First-principles data

chromium molybdenum phosphide CrMoP2 (P-6m2, No. 187), ordered P-6m2 structure with 6% unlike-atom pairs by r²SCAN -> mean density of states in a window of roughly ±0.4 eV centred on E_F 0.488 states/eV per atom, E − E(P-6m2 order, 12% unlike pairs) 2.908 meV/atom
La3Co7Pd2 intermetallic (R-3m, No. 166), constrained to the La3Ir7Pd2 lattice by HSE (remark: doubtful: the cell isn't fully relaxed) -> mean density of states in a window of roughly ±0.4 eV centred on E_F 0.480 states/eV per atom, spin polarization ratio near the Fermi energy -18.77 %, highest spin magnetic moment among all atomic sites 2.089 μB
Ni5In2 (Cccm), +3% biaxial strain in the (001) plane, other dimensions held by GGA-PBEsol -> mean density of states in a window of roughly ±0.4 eV centred on E_F 1.133 states/eV per atom, E(ε) − E(0) 25.27 meV/atom, ⟨σ_∥⟩ (tension positive) 9.335 GPa
yttrium niobium sulfide Y6NbS12 (R-3, No. 148) by r²SCAN -> mean density of states in a window of roughly ±0.4 eV centred on E_F 0.492 states/eV per atom
UCu4Al8 (I4/mmm) by r²SCAN (remark: doubtful: the cell isn't fully relaxed) -> mean density of states in a window of roughly ±0.4 eV centred on E_F 0.366 states/eV per atom, spin polarization ratio near the Fermi energy 30.55 %, highest spin magnetic moment among all atomic sites 2.566 μB
vanadium molybdenum oxide V2MoO8 (C2/m, No. 12) by SOGGA -> mean density of states in a window of roughly ±0.4 eV centred on E_F 0.168 states/eV per atom
Y2AsSb (P-6m2, No. 187) by GGA-PBEsol -> mean density of states in a window of roughly ±0.4 eV centred on E_F 0.221 states/eV per atom, E − E(P63/mmc ordering) 36.12 meV/atom
Co3PdTe8 (C2/m), -0.8% uniaxial strain along [010] by GGA-PBEsol -> mean density of states in a window of roughly ±0.4 eV centred on E_F 0.521 states/eV per atom, E(ε) − E(0) 0.212 meV/atom, stress along the uniaxial loading direction (positive for tension) -0.538 GPa
MnNi7 intermetallic (R-3m, No. 166) by GGA-PBEsol -> mean density of states in a window of roughly ±0.4 eV centred on E_F 1.518 states/eV per atom, spin polarization ratio near the Fermi energy -35.45 %, Voigt–Reuss–Hill shear modulus 100.2 GPa, Hill-averaged Young's modulus 260.1 GPa, C11 379.6 GPa, C12 148.7 GPa
alpha-titanium aluminium carbide 312 by LDA -> mean density of states in a window of roughly ±0.4 eV centred on E_F 0.336 states/eV per atom
zinc gallium nitride Zn4Ga2N (I4_1/amd, No. 141) by mBEEF -> mean density of states in a window of roughly ±0.4 eV centred on E_F 0.228 states/eV per atom
Sb8Te3 (R-3m, No. 166) by r2SCAN+rVV10 -> mean density of states in a window of roughly ±0.4 eV centred on E_F 0.182 states/eV per atom
Al6N3P2As (Pmm2, No. 25), at 8 GPa by HSE -> mean density of states in a window of roughly ±0.4 eV centred on E_F 0.075 states/eV per atom
tungsten vanadium sulfide W3VS8 (P-6m2, No. 187) by rev-vdW-DF2 -> mean density of states in a window of roughly ±0.4 eV centred on E_F 0.180 states/eV per atom, spin polarization ratio near the Fermi energy -14.12 %, highest spin magnetic moment among all atomic sites 0.615 μB
tritungsten carbide (W3C) (Pnma, No. 62) by GGA-PBEsol -> mean density of states in a window of roughly ±0.4 eV centred on E_F 0.435 states/eV per atom
scandium indium tin selenide Sc3In3SnSe8 (R-3m, No. 166), at 2 GPa by HSE -> mean density of states in a window of roughly ±0.4 eV centred on E_F 0.135 states/eV per atom